Simulation summary

r2SCAN+rVV10 gives AuCuK2Cl6 in P21/c a formation energy from the elements of -1.32 eV per atom. r2SCAN+U gives ferric oxide (Fe2O3) in P21/m a formation energy from the elements of -1.64 eV per atom. Experimentally, Fe2O3 (hematite, R-3c) has a formation enthalpy of -1.704 eV/atom (298 K). DFT (PBE) predicts that L12 GaNi3 has a formation energy from the elements of -0.28 eV per atom. DFT (r2SCAN) predicts that Y2Fe9Al8 in R-3m has a formation energy from the elements of -0.29 eV per atom.